We ran GGA-PBEsol on neutral Al(As) (site 6 of 8) in monoclinic gallium aluminum arsenide Ga3AlAs4 in Pm (vs. pure elements, 32 atoms/cell) (remark: doubtful) and found that its formation energy is 2.7 eV.
When cubic sodium lithium titanium oxide NaLiTi4O8 in F-43m is calculated with GGA-PBE, the volume is 11 Å³/atom.
When the (111) germanium surface (6.7 Å film with H-terminated surfaces) is calculated with PET-OMat-S (machine-learned potential), the surface energy relative to the bulk and H2 molecules is 0.213 J/m².
We ran LDA on neutral V(Ta) in trigonal NbTaS3Se in P3m1 (vs. pure elements, 24 atoms/cell) (remark: doubtful: it includes the strain energy of another functional's geometry) and found that its formation energy is 4.4 eV.
We ran GGA-PBE on a neutral Bi-on-Te antisite (next to 1 Bi and 2 Sb) in a sheet of BiSbTe3 (20-atom cell, from the pure elements) and found that its formation energy is 1.0 eV.
We ran r²SCAN on neutral C(i) in tetragonal lanthanum platinum silicide LaPt2Si2 in I4/mmm (supercell size: 25 atoms) and found that its density of states within about 0.4 eV of the Fermi level is 0.381 states/eV per atom.
When La substituting for Sr in cubic SrTiO3 in Pm-3m (1 in 8) is calculated with GGA-PBE (remark: doubtful), the net spin moment of the cell is 0.132 μB and the largest spin moment on one atom is 0.013 μB.
When an isolated sheet of rhombohedral ZrSSe in R3m (N = 3 layers) is calculated with LDA, the cleavage energy is 0.3 J/m2.